According to r²SCAN, monoclinic Ca₃Sn₇Zn₂ (P2/m) has a hyperbolic window width of 0.00 eV and a ⟨ε_2^inter⟩ (800–2500 nm) of 50.
At the r²SCAN level, hexagonal CuGa₂PdTi₂ (P6̄m2) shows a hyperbolic window width of 0.00 eV and a ⟨ε_2^inter⟩ (800–2500 nm) of 26.
According to r²SCAN, monoclinic Au₈Ga₂Sc (C2/m) has a hyperbolic window width of 0.00 eV and a ⟨ε_2^inter⟩ (800–2500 nm) of 57.
At the r²SCAN level, orthorhombic ordered SrIn₀.₂₅Ga₀.₇₅ (Pmm2) shows a hyperbolic window width of 0.00 eV and a ⟨ε_2^inter⟩ (800–2500 nm) of 17.
According to r²SCAN, hexagonal BiMg₃ (P6₃/mmc) has a hyperbolic window width of 0.00 eV and a ⟨ε_2^inter⟩ (800–2500 nm) of 53.
At the r²SCAN level, monoclinic InPd₄Pt₃ (C2/m) shows a hyperbolic window width of 0.00 eV and a ⟨ε_2^inter⟩ (800–2500 nm) of 58.
At the r²SCAN level, monoclinic Cu₂GaZn₈ (C2/m) shows a hyperbolic window width of 0.00 eV and a ⟨ε_2^inter⟩ (800–2500 nm) of 60.
According to r²SCAN, orthorhombic In₂SnSr₃ (Cmmm) has a hyperbolic window width of 0.00 eV and a ⟨ε_2^inter⟩ (800–2500 nm) of 40.